sodium molybdenum sulfide NaMo4S8 (R3m) by r2SCAN → volumetric mass density 4.12 g/cm^3, decomposition energy (negative if stable) 25 meV/atom, cohesive energy per atom 4.61 eV per atom, DOS at EF 0.39 per eV per atom
CrSI (Pmmn) by r2SCAN+rVV10 → volumetric mass density 4.56 g/cm^3, decomposition energy (negative if stable) 11 meV/atom, cohesive energy per atom 3.62 eV per atom
Cs2NaMoBr6 (Fm-3m) by r2SCAN+rVV10 → volumetric mass density 4.43 g/cm^3, decomposition energy (negative if stable) 7 meV/atom, cohesive energy per atom 3.29 eV per atom
Ca2VO4 (Cmce) by r2SCAN → volumetric mass density 3.92 g/cm^3, decomposition energy (negative if stable) 10 meV/atom, cohesive energy per atom 5.96 eV per atom, DOS at EF 0.26 per eV per atom
cobalt nickel aluminum silicide Co3NiAlSi3 (R3) by r2SCAN → volumetric mass density 6.61 g/cm^3, decomposition energy (negative if stable) 26 meV/atom, cohesive energy per atom 5.06 eV per atom, DOS at EF 0.12 per eV per atom
barium bismuth oxide Ba2BiO (I4/mcm) by PBE → volumetric mass density 6.11 g/cm^3, cohesive energy per atom 4.14 eV per atom, DOS at EF 0.15 per eV per atom
SrSe11O23 (P1) by r2SCAN+rVV10 → volumetric mass density 4.29 g/cm^3, decomposition energy (negative if stable) 30 meV/atom, cohesive energy per atom 3.70 eV per atom
Mn2SiO4 (Fddd) by r2SCAN+U → volumetric mass density 4.25 g/cm^3, decomposition energy (negative if stable) 16 meV/atom [experiment: Mn2SiO4 (tephroite (olivine type), Pnma): density = 4.1545 g/cm³ (298 K, X-ray density, X-ray diffraction)]
lithium zirconium palladium arsenide Li2ZrPd2As2 (R-3m) by r2SCAN → volumetric mass density 7.01 g/cm^3, cohesive energy per atom 4.07 eV per atom, DOS at EF 0.20 per eV per atom
URuPN (P4/nmm) by r2SCAN → volumetric mass density 10.33 g/cm^3, decomposition energy (negative if stable) -99 meV/atom, cohesive energy per atom 6.30 eV per atom, DOS at EF 0.51 per eV per atom
SrNi5P3 (Cmcm) by r2SCAN → volumetric mass density 6.52 g/cm^3, decomposition energy (negative if stable) -20 meV/atom, cohesive energy per atom 4.68 eV per atom, DOS at EF 0.49 per eV per atom
barium chromium oxide BaCrO2 (P4/mmm) by r2SCAN+U → volumetric mass density 5.90 g/cm^3
cesium manganese fluoride CsMn2F6 (Pmmm) by r2SCAN+U → volumetric mass density 4.20 g/cm^3
LaYO3 (P3m1) by r2SCAN → volumetric mass density 6.10 g/cm^3, decomposition energy (negative if stable) 58 meV/atom, cohesive energy per atom 7.03 eV per atom
WSBr4 (I4) by r2SCAN+rVV10 → volumetric mass density 4.87 g/cm^3, decomposition energy (negative if stable) 26 meV/atom, cohesive energy per atom 3.45 eV per atom [experiment: WSBr4 (P21/c): density = 5.06 g/cm³ (single crystal, X-ray density, X-ray diffraction)]
half-Heusler LiMgSb by r2SCAN → volumetric mass density 3.52 g/cm^3, decomposition energy (negative if stable) 215 meV/atom, cohesive energy per atom 2.43 eV per atom
As2O3 (Fdd2) by r2SCAN+rVV10 → volumetric mass density 4.13 g/cm^3, cohesive energy per atom 4.21 eV per atom [experiment: As2O3 (cubic, Fd-3m): density = 3.87 g/cm³; As2O3 (phase not stated): cohesive energy = 4.16 eV per atom (heats of formation)]
K3(CO3)F (R-3c) by PBE → volumetric mass density 2.39 g/cm^3, decomposition energy (negative if stable) 7 meV/atom, cohesive energy per atom 4.63 eV per atom
SeO2 (Cmce) by r2SCAN+rVV10 → volumetric mass density 3.77 g/cm^3, decomposition energy (negative if stable) 34 meV/atom, cohesive energy per atom 3.52 eV per atom [experiment: SeO2 (downeyite, P42/mbc): density = 4.15 g/cm³]
Rb2NbBr4F2 (C2/m) by r2SCAN+rVV10 → volumetric mass density 4.00 g/cm^3, decomposition energy (negative if stable) -14 meV/atom, cohesive energy per atom 3.94 eV per atom
cesium silver zirconium telluride CsAgZrTe3 (Cmcm) by PBE → volumetric mass density 5.70 g/cm^3, decomposition energy (negative if stable) 41 meV/atom, cohesive energy per atom 3.57 eV per atom, DOS at EF 0.09 per eV per atom
lithium cobalt oxide LiCo4O8 (F-43m) by r2SCAN → volumetric mass density 4.97 g/cm^3, decomposition energy (negative if stable) 56 meV/atom, cohesive energy per atom 4.60 eV per atom, DOS at EF 0.55 per eV per atom
KTl2Cl6 (Fd-3m) by r2SCAN+rVV10 → volumetric mass density 3.30 g/cm^3, decomposition energy (negative if stable) 178 meV/atom, cohesive energy per atom 2.60 eV per atom, DOS at EF 0.07 per eV per atom
scandium americium oxide Sc6AmO12 (R-3) by r2SCAN → volumetric mass density 5.23 g/cm^3, decomposition energy (negative if stable) 61 meV/atom, cohesive energy per atom 6.66 eV per atom
rubidium gold silicide Rb3AuSi4 (Pmmn) by r2SCAN+rVV10 → volumetric mass density 3.77 g/cm^3, decomposition energy (negative if stable) -32 meV/atom, cohesive energy per atom 3.39 eV per atom
magnesium nickel oxide Mg3Ni4O8 (R-3m) by r2SCAN → volumetric mass density 5.06 g/cm^3, decomposition energy (negative if stable) 8 meV/atom, cohesive energy per atom 4.97 eV per atom
Li2GeO3 (Aem2) by r2SCAN → volumetric mass density 3.39 g/cm^3, cohesive energy per atom 4.70 eV per atom [experiment: Li2GeO3 (Cmc21): density = 3.53 g/cm³ (294 K)]
bismuth aluminum selenide BiAl4Se5 (P1) by r2SCAN+rVV10 → volumetric mass density 4.55 g/cm^3, cohesive energy per atom 3.89 eV per atom
lanthanum aluminum germanide LaAlGe (I4_1md) by PBEsol → volumetric mass density 5.79 g/cm^3, DOS at EF 0.11 per eV per atom
Sr(PF6)2 (P-4m2) by r2SCAN+rVV10 → volumetric mass density 3.07 g/cm^3, decomposition energy (negative if stable) 3 meV/atom, cohesive energy per atom 4.46 eV per atom
magnesium manganese tungsten bromide MgMnWBr7 (P2) by r2SCAN+U+rVV10 → volumetric mass density 4.31 g/cm^3
KCo2Se2 (I4/mmm) by r2SCAN → volumetric mass density 5.02 g/cm^3, cohesive energy per atom 3.68 eV per atom, DOS at EF 0.43 per eV per atom